Li6Sr3Ta2O11 (Pmma, No. 51) by DFT (r2SCAN) (remark: without LO-TO splitting) -> top zone-centre optical mode 806 cm⁻¹
SrCa2Te3 (Immm, No. 71), 300 K by r2SCAN+rVV10 -> 50% thermal conductivity accumulation frequency at 100 nm grain size 63 cm⁻¹, 90% thermal conductivity accumulation frequency at 100 nm grain size 103 cm⁻¹
GeAsP (P21, No. 4) by r2SCAN+rVV10 -> mean Ge on-site force constant 199 N/m, mean As on-site force constant 155 N/m, mean P on-site force constant 166 N/m
Sc2CF2 (P-3m1) by r2SCAN and r2SCAN+rVV10 -> high-frequency dielectric constant ε∞ 6.59, ε_ion 17.2, refractive index 2.57, birefringence 0.936, normal-incidence reflectance below the band gap 0.193, optical polarizability 9.44 Å³ per formula unit
ordered BeSiAs1.5P0.5 (C2, No. 5) by DFT (r2SCAN) -> per cent change in a-axis length for a unit-cell volume change of 1 per cent 0.33, per cent change in b-axis length for a unit-cell volume change of 1 per cent 0.33, percent change in lattice parameter c per 1% change in volume 0.34
BiCdO2Cl (P21/m, No. 11) by r2SCAN+rVV10 -> upper limit of the phonon spectrum 592 cm⁻¹, highest zone-centre LO frequency 580 cm⁻¹, phonon band center 236 cm⁻¹, Debye temperature from the first moment of the phonon density of states 453 K, largest gap in the phonon spectrum 32 cm⁻¹, ZPVE 43.9 meV per atom
Ca2NbN3 (C2/c, No. 15), conduction electrons by r2SCAN + spin-orbit coupling -> peak relaxation-time-normalized power factor at 300 K 7.0 ×10¹⁰ W/(m K² s), peak relaxation-time-normalized power factor at 600 K 19 ×10¹⁰ W/(m K² s), peak relaxation-time-normalized power factor at 900 K 34 ×10¹⁰ W/(m K² s)
LaUO2Cl2 (P4mm, No. 99), 600 K by r2SCAN+U -> lattice heat conductivity 1.8 W/m·K, lattice thermal conductivity κ_pure of isotopically pure material 1.8 W/m·K, κph with boundary scattering for 100 nm grains 1.6 W/m·K, lattice contribution to the thermal diffusivity 0.86 mm²/s, isochoric volumetric heat capacity 2.09 MJ/(m³ K), heat-capacity-weighted phonon–phonon linewidth in per cent of frequency 6.0
LaCo3O6 (C2/m) by r2SCAN+U -> rms displacement of O along the a axis at 298 K 0.064 Å, b-axis RMS displacement of O at 298 K 0.064 Å, rms displacement of O along c at 298 K 0.072 Å
zinc monosulfide (ZnS) (P63mc, No. 186), p-type conduction by r2SCAN + spin-orbit coupling -> Seebeck coefficient at 900 K and a carrier concentration of 1e+18 cm⁻³ 732 uV/K, Seebeck coefficient at 900 K and a carrier concentration of 1e+19 cm⁻³ 534 uV/K, Seebeck coefficient at 900 K and a carrier concentration of 1e+20 cm⁻³ 338 uV/K
Li3Sc(BO3)2 (P21/c), at 600 K by DFT (r2SCAN) -> lattice heat conductivity 3.0 W/m·K, lattice thermal conductivity κ_pure of isotopically pure material 3.0 W/m·K, κph with boundary scattering for 100 nm grains 2.6 W/m·K, lattice contribution to the thermal diffusivity 0.80 mm²/s, isochoric volumetric heat capacity 3.70 MJ/(m³ K), heat-capacity-weighted phonon–phonon linewidth in per cent of frequency 6.8
strontium iron niobate (Sr2FeNbO6) (P21/c, No. 14) by r2SCAN+U -> minimum Nb–O interatomic distance 1.98 Å, minimum Fe–O interatomic distance 2.02 Å, minimum Sr–O interatomic distance 2.56 Å
Cs4K2CuSi2O8 (P42/mnm) by r2SCAN and HSE06 -> wavenumber of the highest-lying longitudinal polar phonon 956 cm⁻¹
K5AuAs2 (P63/mmc) by HSE06 + spin-orbit coupling -> σ/τ (undoped, 600 K) 0.00065 ×10¹⁸ per Ω m s, σ/τ (undoped, 900 K) 0.029 ×10¹⁸ per Ω m s
K2AgP (Cmcm, No. 63), p-type conduction by HSE06 + spin-orbit coupling -> Seebeck coefficient at 600 K and a carrier concentration of 1e+18 cm⁻³ 760 uV/K, Seebeck coefficient at 600 K and a carrier concentration of 1e+19 cm⁻³ 562 uV/K, Seebeck coefficient at 600 K and a carrier concentration of 1e+20 cm⁻³ 366 uV/K, Seebeck coefficient at 600 K and a carrier concentration of 1e+21 cm⁻³ 181 uV/K
Pt(SO4)2 (C2/m), holes by r2SCAN + spin-orbit coupling (remark: The holes are so heavy that they may hop rather than move in bands, which the calculation assumes) -> Seebeck coefficient at 300 K and a carrier concentration of 1e+18 cm⁻³ 766 uV/K, Seebeck coefficient at 300 K and a carrier concentration of 1e+19 cm⁻³ 568 uV/K, Seebeck coefficient at 300 K and a carrier concentration of 1e+20 cm⁻³ 370 uV/K, Seebeck coefficient at 300 K and a carrier concentration of 1e+21 cm⁻³ 175 uV/K
ZnInGaS4 (I-4, No. 82) by DFT (r2SCAN) -> upper limit of the phonon spectrum 373 cm⁻¹, highest zone-centre LO frequency 373 cm⁻¹, phonon band center 214 cm⁻¹, Debye temperature from the first moment of the phonon density of states 410 K, largest gap in the phonon spectrum 38 cm⁻¹, ZPVE 39.7 meV per atom
BaAgP3O9 (P212121, No. 19) by DFT (r2SCAN) -> elastic stiffness C11 46.5 GPa, elastic stiffness C12 34.0 GPa, elastic stiffness C13 30.7 GPa, elastic stiffness C22 66.3 GPa, elastic stiffness C23 26.4 GPa, elastic stiffness C33 75.8 GPa
AgInHfS4 (Imma, No. 74) by HSE06 + spin-orbit coupling -> thermoelectric power of the undoped crystal at 900 K -386 uV/K
monoclinic ZrO2 (P21/c), at 300 K by DFT (r2SCAN) -> percentage ratio of third-order to harmonic forces under classical thermal sampling 12, Γ_4ph as a percentage of Γ_total for heat-carrying phonons 5, 100 × κC/(κP + κC) 4
Sb2O5 (C2/c), at 600 K by DFT (r2SCAN) -> lattice contribution to the thermal conductivity parallel to a 6.5 W/m·K, lattice thermal conductivity along the b axis 7.7 W/m·K, κL,c 9.1 W/m·K
ordered CuGa0.5Al0.5Se2 (I-4, No. 82) by HSE06 + spin-orbit coupling -> intrinsic Seebeck coefficient along the a axis at 900 K -681 uV/K, intrinsic Scc(900 K) -639 uV/K
Sr2PtH6 (Cmce), at 300 K by DFT (r2SCAN) -> lattice contribution to the thermal conductivity parallel to a 2.5 W/m·K, lattice thermal conductivity along the b axis 2.3 W/m·K, κL,c 2.5 W/m·K
Ag2Cr2PS6 (C2/m, No. 12) by DFT (r2SCAN) (remark: has imaginary modes; without LO-TO splitting) -> top zone-centre optical mode 420 cm⁻¹